Benchmark for cobaltomenite (CoSeO3·2H2O)

### Density
| source | value | notes |
|---|---|---|
| expt. | 3.42 g/cm³ | cobaltomenite, calculated from X-ray cell |
| expt. | 3.39 g/cm³ | cobaltomenite |
| expt. | 3.37 g/cm³ | cobaltomenite, measured specific gravity |
| r²SCAN+U | 3.44 g/cm³ | calculated |

### Formation energy
| source | value | notes |
|---|---|---|
| expt. | -1115.6 kJ/mol for CoSeO3(H2O)2, or -1.0511 eV/atom | formation enthalpy, single crystal, 298.15 K, solution calorimetry |
| r²SCAN+U | -1.113 eV/atom | calculated |